## zircon-type ZrSiO4, Se at the O position (Se_O), best-case growth conditions for incorporation, μ_Se = -0.21 eV and μ_O = -3.58 eV with the elemental standard states as zero
r2SCAN with HSE06 band edges results
remark: an unsure finite-size correction; not checked against measurements
ΔE_f(q = +6) with the Fermi energy at the VBM: -6.51 eV
ΔE_f(q = +5) with the Fermi energy at the VBM: -5.52 eV
ΔE_f(q = +4) with the Fermi energy at the VBM: -4.38 eV